* BaZn5 (space group Cmcm): r²SCAN bulk modulus 57 GPa